Computed values

Within r²SCAN, the (110) surface of Y2Ru2O7 (space group Fd-3m) is found to have a work function of 4.29 eV.